DFT results

Within MS2, a 2D sheet of FeCl2 is found to have a net magnetization of 1.33 μB per atom.

Rb3MgFe2F9 (P63/mmc) was studied in DFT (r2SCAN), where its net magnetization equals 0.53 μB per atom.

Within DFT (LDA), Cu3Au-type PtNi3 is found to have a net magnetization of 0.60 μB per atom. Experiment gives PtNi3 (Pm-3m) a saturation moment per atom of 0.38 μB (Cu3Au type (L1_2), ordered, annealed, ordered; extrapolated to 0 K).

NiPt (P-6m2) (on the lattice of NiAg) was studied in DFT (LDA), where its net magnetization equals 0.47 μB per atom. In the lab, unstrained NiPt (disordered, Fm-3m) shows a saturation moment per atom of 0.25 μB (disordered, vibrating sample magnetometer).